Calculated properties

Within r²SCAN, the H_i-Ge_La complex in hexagonal La2O3 (charge +2, C1 symmetry, local vibrational mode: the highest of 3 found about its light atoms, mainly a stretch of O-H) (remark: rough, as the stretch pulls hard on its neighbours) is found to have a harmonic wavenumber of 3546 cm-1, a harmonic wavenumber (D in place of the defect's H) of 2581 cm-1 and a harmonic wavenumber (¹⁸O in place of ¹⁶O at an O 0.97 Å from the defect's H) of 3534 cm-1. Within r2SCAN+rVV10, the band of the C-C stretch of CH bonded to two C and Hf (mixed with the bend of CH bonded to two C and Hf; the 2nd highest in wavenumber of 3 such; 6 modes per cell) at the reacting site after the step O-H* + Hf(MeCp)2Me(OMe) → O-Hf(MeCp)2Me* + MeOH on α-cristobalite SiO2(101) with 4.9 single silanols per nm² (1.6 nm² cell) (remark: such values missed their lab check in r2SCAN+rVV10; the product may have lower forms) is found to have a harmonic wavenumber (intensity-weighted mean) of 1419 cm-1 and a harmonic wavenumber with D in place of H of 1362 cm-1. Within RPBE at r2SCAN's lattice, the Si_N-Ge_Si complex in β-Si3N4 (charge +2, Cs symmetry, local vibrational mode: the 2nd highest of 3, mostly of atoms other than the defect's Si, in a phonon gap) (remark: its lab check passed, but had no case like this) is found to have a harmonic wavenumber of 807 cm-1. Within HSE06 at r2SCAN's lattice, the H_i-W_Hf complex in HfZrO4 (space group Pc, #7) (polar orthorhombic phase, Hf and Zr in alternate (001) planes, charge 0, C1 symmetry, local vibrational mode: the 3rd highest of 3) is found to have a harmonic wavenumber of 1213 cm-1. The H_i-H_i complex in cubic CdTe (charge 0, D2d symmetry, local vibrational mode: the 3rd highest of 5, mainly a rattling of the whole H2 molecule) was studied in RPBE at r2SCAN's lattice, where its harmonic wavenumber (64-site cell, one k-point) equals 424 cm-1. The band of the Al-O stretch of OH bonded to two Al (3 modes per cell) at the reacting site after the step O-H* + HfBr4 → O-HfBr3* + HBr on hydroxylated α-Al2O3(0001) surface with 15.3 bridging OH groups per nm² (1.4 nm² cell) was studied in r2SCAN+rVV10 (remark: such values missed their lab check in r2SCAN+rVV10; the product may have lower forms; less sure, as it couples to atoms that were held), where its harmonic wavenumber (intensity-weighted mean) equals 702 cm-1. Within rev-vdW-DF2, the band of the antisymmetric deformation of CH3 bonded to Si (mixed with the antisymmetric deformation of CH3 bonded to Al; 4 modes per cell) at the reacting site after the step SiMe3* → SiMe2* + Me* (earlier: SiMe3(NMe2) dissociates at its bond to NMe2) on pristine Al(111) (1.1 nm² cell) (remark: such values missed their lab check in r2SCAN+rVV10; the product may have lower forms) is found to have a harmonic wavenumber (intensity-weighted mean) of 1396 cm-1. The band of the rock of CH3 bonded to Si (mixed with the rock of CH3 bonded to Ga; 2 modes per cell) at the reacting site after the step Ga(CH3)3(g) → Ga(CH3)2* + CH3* (at two bonded surface atoms (bare Si and bare Si)) on otherwise H-saturated Si(110) surface (1.3 nm² cell) was studied in r2SCAN+rVV10 (remark: the product may have lower forms), where its harmonic wavenumber (intensity-weighted mean) equals 777 cm-1 and its harmonic wavenumber with D in place of H equals 612 cm-1. The O_i-Hf_Y complex in cubic Y2O3 (space group Ia-3, #206) (charge -2, C1 symmetry, local vibrational mode: the 2nd highest of 3) was studied in r²SCAN (remark: its lab check passed, but had no case like this; may lie within the host's longitudinal optical band), where its harmonic wavenumber equals 640 cm-1, its harmonic wavenumber (¹⁸O in place of ¹⁶O at the defect's O) equals 635 cm-1 and its harmonic wavenumber (¹⁸O in place of ¹⁶O at an O 2.50 Å from the defect's O) equals 632 cm-1. Within HSE06 at r2SCAN's lattice, the O_P-N_P complex in cubic GaP (charge -1, C1 symmetry, local vibrational mode: the 3rd highest of 5) (remark: the cell may be too small) is found to have a harmonic wavenumber (64-site cell, one k-point) of 493 cm-1. The Si_Zn-N_O complex in zincite (ZnO) (charge +1, Cs symmetry, local vibrational mode: the 4th highest of 10) was studied in r²SCAN (remark: its lab check passed, but had no case like this), where its harmonic wavenumber equals 750 cm-1, its harmonic wavenumber (³⁰Si in place of ²⁸Si at the defect's Si) equals 747 cm-1 and its harmonic wavenumber (¹⁵N in place of ¹⁴N at the defect's N) equals 748 cm-1. Within HSE06 at r2SCAN's lattice, the N_i-Si_Al complex in wurtzite AlN (charge +1, Cs symmetry, local vibrational mode: the 2nd highest of 2, mostly of atoms other than the defect's N and Si, in a phonon gap) (remark: its lab check passed, but had no case like this) is found to have a harmonic wavenumber of 605 cm-1. Within GGA-PBEsol, the band of the antisymmetric N-H stretch of weakly hydrogen-bonded NH2 bonded to Ga (4 modes per cell) at the reacting site before the step N-H* + HfCl4 → N-HfCl3* + HCl on NH2/H-terminated GaN(10-10) (one NH2 on each surface Ga, one H on each surface N) (1.0 nm² cell) is found to have a harmonic wavenumber (intensity-weighted mean) of 3434 cm-1. The N_O-Al_Si complex in zircon (ZrSiO4) (charge +3, C1 symmetry, local vibrational mode: the only one, mainly a stretch of O-N) was studied in HSE06 at r2SCAN's lattice (remark: its lab check passed, but had no case like this), where its harmonic wavenumber equals 1953 cm-1. Mg on Al's site next to interstitial H in rhombohedral LaAlO3 (space group R-3c) (charge 0, C1 symmetry, local vibrational mode: the 2nd highest of 4, a bend or wag of H across its bond to O) was studied in PBEsol at r2SCAN's lattice (remark: may depend on the cell's size and k-points), where its harmonic wavenumber equals 1312 cm-1. The band of the bend of CH bonded to two C and Co (mixed with the C-C stretch of CH bonded to two C and Co; the highest in wavenumber of 6 such; 2 modes per cell) at the reacting site after the step CoCp(CO)2 → Co(C5H5)(CO)* + CO* on pristine Ru(0001) (1.0 nm² cell) was studied in r2SCAN+rVV10 (remark: such values missed their lab check in r2SCAN+rVV10; the product may have lower forms), where its harmonic wavenumber (intensity-weighted mean) equals 1437 cm-1 and its harmonic wavenumber with D in place of H equals 1319 cm-1. A gain peak (mostly the symmetric C-H stretch of CH2 bonded to C and S) in the infrared difference spectrum (after less before, reacting groups only, field normal to the surface, 20 cm-1 line width) of the step EtSH → SEt* + H* (EtSH dissociates at a bond to H) on pristine Mo(110) (1.1 nm² cell) was studied in r2SCAN+rVV10 (remark: such values missed their lab check in r2SCAN+rVV10; the product may have lower forms), where its harmonic wavenumber equals 3043 cm-1. Within r²SCAN, the N_O-Cl_O complex in cuprite (Cu2O) (charge 0, Cs symmetry, further mode above the host's phonon bands: the only one, largest on an O with 4 Cu as neighbours) (remark: the structure may be metastable in r2SCAN) is found to have a harmonic wavenumber of 691 cm-1. The H_i-V_In complex in CuAu-I ordered InGaAs2 (space group P-4m2, #115) (In and Ga in alternate (001) planes (the real alloy is mostly random), charge -2, Cs symmetry, local vibrational mode: the highest of 3, mainly a stretch of As-H) was studied in RPBE at r2SCAN's lattice, where its harmonic wavenumber (64-site cell, one k-point) equals 2088 cm-1. N on O's site in cubic Sc2O3 (space group Ia-3) (charge +4, C1 symmetry, local vibrational mode: the highest of 2) was studied in r²SCAN (remark: its lab check passed, but had no case like this), where its harmonic wavenumber equals 1097 cm-1 and its harmonic wavenumber (¹⁵N in place of ¹⁴N at the defect's N) equals 1076 cm-1. The band of the bend of GeH bonded to Ge and two Si (2 modes per cell) at the reacting site before the step O-H* + Hf(NMe2)4 → O-Hf(NMe2)3* + HNMe2 on Si0.5Ge0.5(100), with OH on each dimer's Si and H on its Ge, on alternate sides of the row (1.2 nm² cell) was studied in r2SCAN+rVV10 (remark: one random arrangement of the alloy), where its harmonic wavenumber (intensity-weighted mean) equals 561 cm-1 and its harmonic wavenumber with D in place of H equals 400 cm-1. Within r2SCAN+rVV10, a gain peak (mostly the O-H stretch of hydrogen-bonded OH bonded to two Zn) in the infrared difference spectrum (after less before, reacting groups only, field normal to the surface, 20 cm-1 line width) of the step O-H* + Si(OEt)4 → O-Si(OEt)3* + EtOH on amorphous InGaZnO4 with 6.9 OH per nm² (1.2 nm² cell) (remark: such values missed their lab check in r2SCAN+rVV10; one small patch, and a learned potential made the glass; the product may have lower forms) is found to have a harmonic wavenumber of 3567 cm-1. Within r²SCAN, the F_i-N_Ge complex in diamond-cubic Ge (at the measured lattice, charge 0, C1 but nearly Cs symmetry, local vibrational mode: the highest of 4, mainly a stretch of Ge-F) (remark: the structure may be metastable in r2SCAN) is found to have a harmonic wavenumber of 622 cm-1, a harmonic wavenumber (64-site cell, one k-point) of 623 cm-1 and a harmonic wavenumber (¹⁵N in place of ¹⁴N at the defect's N) of 620 cm-1. An O_As center in B3 AlAs (charge +1, C3v symmetry, local vibrational mode: the 2nd highest of 5) was studied in HSE06 at r2SCAN's lattice (remark: the structure may be metastable in r2SCAN; may lie within the host's longitudinal optical band), where its harmonic wavenumber (64-site cell, one k-point) equals 414 cm-1.